Calculated properties

Q: What does mBEEF give for La$_{2}$In$_{2}$Ge$_{2}$O in I4/mmm, no. 139 (keeping the La$_{2}$Y$_{2}$Ge$_{2}$O lattice)?
A: The computed band gap is 0.00 eV.

Task: estimate the evGW0@PBEsol result for InSiTe$_{3}$ in C2/m, no. 12.
Answer: computed band gap 1.00 eV